First-principles data

We ran r2SCAN+SOC on MnAl3 (P4_2/mnm) and found that its m_orb(Mn) for M ∥ c is 0.019 Bohr magnetons and its mL(Mn) with spins along the a direction is 0.017 Bohr magnetons.

When Zr4FePt (P4/mcc) is calculated with r2SCAN+SOC, the m_orb(Zr) for M ∥ c is -0.006 Bohr magnetons, the m_orb(Fe) for M ∥ c is 0.046 Bohr magnetons, the m_orb(Pt) for M ∥ c is 0.017 Bohr magnetons, the m_orb(Zr) for M ∥ [110] is -0.002 Bohr magnetons, the m_orb(Fe) for M ∥ [110] is 0.043 Bohr magnetons and the m_orb(Pt) for M ∥ [110] is 0.004 Bohr magnetons.

When TaCo2Au (P4/mmm) is calculated with DFT-r2SCAN (remark: The state that began with all its spins parallel has lost its moments, and lies 74 meV per spin above this order in r2SCAN, which is far less than parallel spins do in the model. So its spins don't follow the model, and none of these values can be relied on), the smallest spin wave velocity is 99 km/s.

We ran r2SCAN with HSE06 band edges on Ce on Cd's site in Cd2OSe (I-42d) (in the growth that favours it most) (remark: further charges may be stable) and found that its defect formation energy ΔHD,q (q = +2, EF = EV) is -0.07 eV and its defect formation energy ΔHD,q (q = +1, EF = EV) is 0.36 eV.

When KMgMnBr6 (P-31c) is calculated with DFT-HSE06, the computed bandgap is 0.5 eV.

When Hf3Co2Au (P4/mmm) is calculated with DFT-r2SCAN, the Au NQCC (absolute value) is 123 MHz and the highest-frequency Au NQR line is 61.7 MHz.

When LaY4Ag (P4/mmm) is calculated with DFT-r2SCAN, the elastic constant C66 is 23.6 GPa.

When the 193Ir Mössbauer spectrum of Sc2TiNiIr2Al3 (Amm2) is calculated with DFT-r2SCAN, the Ir quadrupole splitting is 3.95 mm/s, the Vzz(Ir) is 23.4 ×10²¹ V/m² and the asymmetry parameter η of the Ir EFG tensor is 0.77.

When epsilon-iron monosilicide (P2_13) is calculated with DFT-HSE06, the computed bandgap is 0.0 eV. As measured, FeSi (P213) has a band gap of 0.06 eV (ε, B20).

We ran DFT-r2SCAN on VNiRhIr (Pmmm) and found that its Vzz(Ir) is 11.0 ×10²¹ V/m² and its asymmetry parameter η of the Ir EFG tensor is 0.48.

When a CoSb3(110) (Im-3)/SiC2N4(110) (Pn-3m) stack is calculated with r2SCAN+rVV10, the shortest interatomic distance across the interface is 1.86 Å.

We ran r2SCAN+rVV10 with HSE06 band edges on SiO2(100) (P4_12_12) on a CdSe(110) (F-43m) substrate and found that its VBO (SiO2 − CdSe) is -3.42 eV and its CBO (SiO2 − CdSe) is 2.74 eV.

When the Cu_Ga defect in glassy Ga–O (40 at.% Ga and 60 at.% O) (site-averaged) is calculated with DFT-HSE06 (remark: this method failed its lab check; a learned potential made the glass; often metastable), the (-1/-2) charge transition level above the VBM is 4.04 eV and the (-1/-2) charge transition level below the CBM is -0.29 eV.

When K2EuCuCl6 (P-1) is calculated with r2SCAN+U+rVV10, the Vzz(K) is -0.88 ×10²¹ V/m², the asymmetry parameter η of the K EFG tensor is 0.12, the K NQCC (absolute value) is 1.28 MHz, the highest-frequency K NQR line is 0.644 MHz, the Vzz(Cu) is -6.83 ×10²¹ V/m² and the asymmetry parameter η of the Cu EFG tensor is 0.16.

When AgAuZn14 (Amm2) is calculated with DFT-r2SCAN, the Vzz(Au) is -3.55 ×10²¹ V/m², the asymmetry parameter η of the Au EFG tensor is 0.75, the Au NQCC (absolute value) is 46.9 MHz and the highest-frequency Au NQR line is 25.5 MHz.

We ran DFT-r2SCAN on LiHg3 (P6_3/mmc) and found that its Vzz(Hg) is -4.08 ×10²¹ V/m², its asymmetry parameter η of the Hg EFG tensor is 0.55, its Hg NQCC (absolute value) is 38.2 MHz and its highest-frequency Hg NQR line is 20.0 MHz.

We ran r2SCAN+SOC on NiPt9Cu2 (P4/mmm) and found that its magnetocrystalline anisotropy coefficient is 0.37 MJ/m³ and its E_MAE is 0.40 meV per magnetic atom.

When platinum monoboride (P-3m1) is calculated with DFT-r2SCAN, the energy of the lowest plasmon mode is 17.29 eV and the hyperbolic spectral bandwidth Δ(ħω) is 0.13 eV.

When RbBaFeH6 (F-43m) is calculated with DFT-HSE06, the computed direct band gap is 3.71 eV.

We ran r2SCAN+rVV10 on ZnIn2Te2S2 (P1) and found that its single-axis rms displacement u_rms (Zn, 0 K) is 0.050 Å, its single-axis rms displacement u_rms (In, 0 K) is 0.043 Å, its single-axis rms displacement u_rms (Te, 0 K) is 0.041 Å and its single-axis rms displacement u_rms (S, 0 K) is 0.054 Å.

We ran r2SCAN+rVV10 with HSE06 band edges on I41md TaAs(001) on Pca21 HfO2(100) (remark: this method failed a lab check: a barrier's change between two metals on one substrate) and found that its Schottky barrier to the conduction band is 1.73 eV and its Schottky barrier to the valence band is 4.31 eV.

When H_i-H_i in rhombohedral lanthanum aluminate (R-3c) is calculated with DFT-HSE06, the binding energy Eb (positive if bound) for p-type limit, EF = Ev is 0.06 eV and the binding energy Eb (positive if bound) for EF = Ev + Eg/2 is 0.06 eV.

When CaHgGe (P63mc) is calculated with DFT-r2SCAN, the Hg NQCC (absolute value) is 202 MHz, the highest-frequency Hg NQR line is 101 MHz, the Vzz(Ge) is 0.58 ×10²¹ V/m², the Ge NQCC (absolute value) is 2.76 MHz and the highest-frequency Ge NQR line is 0.459 MHz.

When 197Au Mössbauer spectroscopy of CuAu2Zn (I4/mmm) is calculated with DFT-r2SCAN, the Au quadrupole splitting is -0.24 mm/s, the Vzz(Au) is -2.22 ×10²¹ V/m² and the asymmetry parameter η of the Au EFG tensor is 0.00.